DFT results

| Crystal | Space group | Functional | Total magnetic moment per atom [μB per atom] |
|---|---|---|---|
| CoRuAl2 | P4/mmm | r²SCAN | 0.00 |
| Y4MgCo | F-43m | r²SCAN | 0.00 |
| K2PaBr2Cl4 | I4/mmm | r2SCAN+rVV10 | 0.11 |
| SrNi3Ti4O12 | Im-3 | r2SCAN+U | 0.30 |